Calculated properties

bare monoclinic HfO2(-111), surface Hf atom (bonded to 6 O, and to O of the adsorbate; 1.4 Å below the adsorbate-free surface's top heavy atom) beside adsorbed atomic O, coverage 0.76 per nm² | r²SCAN ΔSCF on r²SCAN+rVV10 geometries (remark: its lab check passed, but had no case like this; less sure for a transition metal in a compound) | Hf 4f7/2 binding energy shift relative to the substrate peak 0.29 eV | Hf 4f7/2 initial-state shift vs. the substrate line 0.16 eV | final-state term of ΔE$_B$(Hf 4f7/2) relative to the substrate peak 0.13 eV